According to DFT-LDA, Ca-Zr co-doped h-BN-like AlN (16.7% Ca, 16.7% Zr of cation sites), constrained to be planar (wz (0001) in-plane lattice, ε∥ = +3%, 1 SQS, Al32Ca8Zr8N48) (remark: not checked against measurements) has a lattice constant a of 3.384 Å and a lattice constant c of 4.447 Å.
According to DFT (r2SCAN), polar orthorhombic (Pca21) HfO2 with Y on 6.25% of the cation sites and P on 6.25% of the cation sites (stress-free, one quasi-random Hf28Y2P2O64 cell) (remark: not checked against measurements) has a lattice constant a of 5.290 Å, a lattice constant b of 5.073 Å and a lattice constant c of 5.104 Å.